Computed values

Compound, Space group, Functional, Result, experiment
Ca5(AsO4)3(OH), No. 173, r2SCAN meta-GGA, mass density 3.67 g cm⁻³; energy relative to competing phases -32 meV per atom; cohesive energy 5.12 eV atom⁻¹, "Ca5(AsO4)3(OH) (apatite, P63/m): density 3.681 g/cm³ (X-ray density, from lattice parameters)"
NaCeSe2, No. 166, r2SCAN meta-GGA, mass density 4.77 g cm⁻³; energy relative to competing phases -81 meV per atom; cohesive energy 4.50 eV atom⁻¹, -
BaCa26O27, Fm-3m, r2SCAN0, mass density 3.56 g cm⁻³, -
SrSnO2, No. 59, HSE06+D3, computed band gap 1.8 eV, -
Na7Sr8Mn8SnH48, Cm, HSE06 hybrid DFT, computed band gap 1.9 eV, -
Sr2CaUO6, No. 14, r2SCAN+rVV10, mass density 6.05 g cm⁻³; energy relative to competing phases -28 meV per atom; cohesive energy 6.36 eV atom⁻¹, -
CoNi8, I4/mmm, r2SCAN+rVV10, average volume per atom 10 Å³ per atom, -
Lu3HgSn6, Cmmm, r2SCAN+rVV10, rigidity modulus 39 GPa; elastic modulus 99 GPa, -